Computed values

formula  system  theory  remark  quadrupole coupling C_Q of ¹⁷O [MHz]
a-InGaZnO4 model prepared by cooling at 3 K/ps  O atom (bonded to 1 In, 1 Ga and 1 Zn; 2.45 Å from the defect) at interstitial H (charge -1; as H on metal; nearest metals Ga at 1.6 Å, Zn at 1.8 Å, Zn at 2.5 Å, Ga at 2.6 Å and Zn at 2.7 Å)  LAK on r²SCAN geometries  such values missed their lab check; a learned potential made the glass; usually not the lowest form at this charge  5.27